First-principles data

Task: estimate the B2GP-PLYP-D3(BJ)//ωB97X-D3(BJ) result for ion-pair production in the gas phase (e + WH2Cl4 → WHCl4⁺ + H⁻ + e) (remark: not checked against measurements).
Answer: thermodynamic energy threshold E_thr at 0 K 9.46 eV

Q: What does transition-state theory on HSE06-D3(BJ)//r²SCAN+rVV10 give for the reaction MoO2Cl2 → MoO2Cl* + Cl* at a full inhibitor layer of trimethoxy(propyl)silane (bound by Si(nPr)(OMe)3 + H* → SiC5H13O2* + CH4O; 2.5 per nm²), less one molecule per cell, on amorphous HfO2 with 6.7 OH per nm² (1.19 nm² cell, gas at 10 Pa) (remark: not checked against measurements; from a constrained structure, not a true saddle; one patch of a glass that a learned potential made; with estimated vibrations)?
A: The log10 of the forward rate constant from the adsorbed state (s⁻¹) at 400 °C is 10.0.

Task: estimate the r2SCAN meta-GGA result for a Zn atom (bonded to 4 O; to 5 O without the defect; 3.64 Å from the defect) at interstitial H (charge -1; as a hydroxyl; nearest metals Zn at 2.3 Å, Zn at 2.4 Å, In at 2.7 Å, Zn at 2.7 Å and Zn at 2.8 Å) in amorphous In-Zn-O with In:Zn = 1:3 (remark: such values missed their lab check; a learned potential made the glass; it may ionize in a larger cell; metals trap two of the electrons, and in HSE06 such forms are almost never as stable as charge +1).
Answer: C_Q(⁶⁷Zn) -20.6 MHz and EFG asymmetry parameter η 0.50

Q: What does r²SCAN ΔSCF on r²SCAN+rVV10 geometries give for an O atom (bonded to C and Si) of intact adsorbed Si(nPr)(OMe)3 on clean (111) surface of copper (adsorbed at an areal density of 0.67/nm²) (remark: its lab check passed, but had no case like this)?
A: The O 1s binding energy (referenced to the Fermi level, calibrated to one measured line) is 532.94 eV.

Task: estimate the PBEsol ΔSCF on r²SCAN+rVV10 geometries result for an N atom (in C8H25N4Ti, which has no bond to the surface; bonded to H, 2 C and Ti) of reacted Ti(NMe2)4 (turned into C8H25N4Ti (with H from the slab, with no bond to the surface)) on Ru(0001), with a full layer of H in fcc hollows (coverage 0.99 per nm²) (remark: not checked against measurements; other products may be lower; the hole is probably overscreened in this small cell; a charge-transfer final state, so the main line may lie higher).
Answer: N 1s BE shift vs. N bonded to 2 C and Ti in Ti(NMe2)4(g) (adsorbate-free surface WF added) 2.82 eV

Q: What does r²SCAN-D4//ωB97X-D3(BJ) give for the gas-phase electron-impact dissociative ionization e + CuCl(N2) → CuCl⁺ + N2 + 2e (remark: not checked against measurements)?
A: The thermodynamic energy threshold E_thr at 0 K is 11.28 eV.

Q: What does optB88-vdW//rev-vdW-DF2 give for the elementary step CHCC(C)CHCHC* + * → CCHCHC(C)CC* + H* on Ir(211) (remark: the same calculation in rev-vdW-DF2 missed its lab check)?
A: The forward barrier E_a,fwd, referenced to the adsorbed reactant is 0.97 eV.

Task: estimate the r²SCAN+rVV10 on rescaled rev-vdW-DF2 geometries result for one B atom filling a single Ti vacancy 1.8 Å beneath the Si-terminated (111) facet of TiSi2 (C54) (axis convention a < b < c, B relaxes away from the substitutional site) (remark: the same calculation in rev-vdW-DF2 missed its lab check on pure metals; the clean surface is partly reconstructed; a host atom moved far off its site; metastable, as the impurity lies lower away from the site).
Answer: ΔE for host + BH3(g) → host with B in place of one Ti + 3/2 H2(g) + Ti(s) 3.32 eV

Task: estimate the r2SCAN meta-GGA result for an added nitrogen atom in amorphous WSi2 (1.72, 1.74 and 1.76 Å from nearby silicon atoms, at one cell's lowest-energy site) (remark: a learned potential made the glass).
Answer: N vibrational frequency (frozen host, lowest of three modes) 326 cm⁻¹, N vibrational frequency (host atoms fixed, middle of three modes) 757 cm⁻¹ and vibration frequency of the stiffest of the three nitrogen modes in a static host 803 cm⁻¹

Q: What does r²SCAN-D4//ωB97X-D3(BJ) give for the gas-phase dissociation RuMe(CO)2 → Ru(CO)2 + CH3 (remark: not checked against measurements)?
A: The ΔE_diss(0 K) is 2.14 eV.

Task: estimate the r2SCAN meta-GGA result for an O atom (bonded to 1 In, 1 Ga and 1 Zn; 3.17 Å from the defect) at an O vacancy holding one H (charge +1; as H on metal; the missing O was bonded to 2 In and 1 Ga; nearest metals Ga at 1.7 Å, In at 2.0 Å, In at 2.4 Å, Ga at 3.3 Å and Zn at 3.8 Å) in a-InGaZnO4 (low density, 4.75 g/cc) (remark: such values missed their lab check; a learned potential made the glass).
Answer: oxygen-17 quadrupolar coupling C_Q 4.98 MHz and EFG asymmetry parameter η 0.89

Task: estimate the r²SCAN+rVV10 with PBEsol's Born charges and ε∞ result for perovskite BaTiO3 with 1 Al for Ti and 1 F for O in 8 formula units (lowest arrangement found, stress-free, space group Cm, pseudocubic axes a ≤ b ≤ c, single domain at 0 K and fixed strain) (remark: this method missed its lab check; functionals disagree over twofold along one direction; the cell is polar, so this may be a frozen ferroelectric's response).
Answer: min. principal dielectric constant (static) 25.6, intermediate principal value of the static permittivity tensor 129 and maximum static dielectric eigenvalue ε_max 163

Q: What does r2SCAN meta-GGA give for the lithium–lithium complex (Li_Ga–Li_i) in β-Ga2O3 (most favourable atomic arrangement for each defect charge) (remark: not checked against measurements)?
A: The lowest principal elastic dipole moment at charge -1 and E_F = E_v (positive sign: defect expands the lattice) is 2.0 eV, the middle of the three eigenvalues of the elastic dipole P, charge state q = -1, Fermi level pinned at the VBM, P > 0 for expansion is 6.6 eV and the largest principal value of the elastic dipole tensor in charge state -1 with the Fermi level at the VBM (positive for lattice expansion) is 12.8 eV.

Task: estimate the DFT (PBEsol) result for polar orthorhombic (Pca21) Hf0.5Zr0.5O2 with Al on 12.5% of the cation sites and W on 6.25% of the cation sites (stress-free, one quasi-random Hf13Zr13Al4W2O64 cell) (remark: not checked against measurements).
Answer: mean optical dielectric constant 5.27

Q: What does r2SCAN meta-GGA give for N at the coincidence interface between Ir(111) and bcc Ta(110) (1 solute per 0.77 nm², 6:5 surface unit cell match, twist angle 19.5°, Ta strain 0.8% and -1.3%) (remark: not checked against measurements; an idealized interface, with no sites tried inside the Ta)?
A: The segregation energy at the most stable site, relative to an interstitial site in bulk Ir (negative = favorable segregation) is -4.91 eV.

Q: What does r²SCAN+rVV10 give for Rh_5 on clean rutile TiO2(110) (energetically best arrangement flat on the substrate) (remark: depends on the slab's thickness)?
A: The min. d(Rh–Rh), intracluster is 2.45 Å, the shortest distance to a surface O atom is 1.99 Å, the net Bader charge of the cluster is 0.91 e, the net spin magnetization of the cluster by Hirshfeld partitioning is 2.7 μ_B and the E_adh (vs. isolated cluster at its as-adsorbed geometry, positive if bound) is 7.13 eV.